First-principles data

With r2SCAN+rVV10, we obtain for the reaction O-Al(NMe2)2* + H2O → O-Al(NMe2)(OH)* + HNMe2 (co-reactant's ligand exchange; following O-H* + Al(NMe2)3 → O-Al(NMe2)2* + HNMe2; the grafted Al is bonded to one O and one OH of the surface) on α-cristobalite SiO2(101) with 4.9 single silanols per nm² (1.63 nm² cell) (remark: this method missed its lab check on barriers; a barrierless path may exist) a ΔE‡ relative to the adsorbed reactants of 0.01 eV, an E(TS) − E(separated reactants) of -0.85 eV and a transition-state energy relative to the adsorbed products of 0.96 eV.
Calculations on the reaction GeH3CH3(g) → GeH2CH3* + H* (dissociative adsorption) at the two atoms of one dimer (bare Ge and bare Ge) on otherwise H-covered Ge(001)-2×1 (2.56 nm² cell) with r2SCAN+rVV10 (remark: this method missed its lab check on barriers) yield an activation energy with respect to the adsorbed reactant of 0.60 eV, an apparent barrier referenced to separated reactants of 0.06 eV, an activation energy of the reverse reaction of 1.95 eV and an E_a,overall (largest energy increase from any state to a later one) of 0.60 eV.